crystal & system & method & remark & result \\
\hline
gaseous Al(C2H5)2(EtCp) & 10 Pa in N$_2$ carrier gas at 100 Pa & unimolecular rate theory on ωB97M-V//PBE0-D3(BJ) & this method missed its lab check on main-group rates & base-10 logarithm of the total one-step unimolecular dissociation rate in s⁻¹ at 100 °C -10.4; base-10 logarithm of the total one-step unimolecular dissociation rate in s⁻¹ at 200 °C -5.4; base-10 logarithm of the total one-step unimolecular dissociation rate in s⁻¹ at 300 °C -2.2; base-10 logarithm of the total one-step unimolecular dissociation rate in s⁻¹ at 400 °C 0.2; temperature for a total one-step unimolecular decomposition rate of 0.01 s⁻¹ 305 °C \\
ZB GaN containing 4.17% zinc and 2.08% tantalum (cation basis) & fully relaxed, single Ga$_{45}$Zn$_2$TaN$_{48}$ SQS & r2SCAN+rVV10 & not checked against measurements & relative energy with respect to the wurtzite phase 23.0 meV per formula unit \\
amorphous In-Ga-Zn-O (In:Ga:Zn = 1:3:2) & O atom (bonded to 1 Ga and 2 Zn; 1.89 Å from the defect) at interstitial H (charge +1; as a hydroxyl; nearest metals Zn at 2.5 Å, In at 2.7 Å, Zn at 2.8 Å, Ga at 3.0 Å and Zn at 3.0 Å) & r²SCAN & not checked against measurements; a learned potential made the glass; without the cell's charged background, about 0.2 eV higher per unit of positive charge; with the core hole its sign may differ & initial-state O 1s core-level binding energy shift relative to the O average in the defect-free film -0.11 eV; initial-state O 1s core-level binding energy shift relative to the same atom in the defect-free structure 0.31 eV \\
isolated neutral In–Lu atom pair & lowest-energy state found, separate α and β spatial orbitals & scalar-relativistic CCSD(T) & unlike r2SCAN's & N$_α$ − N$_β$ at R = 1.4 Å 2 \\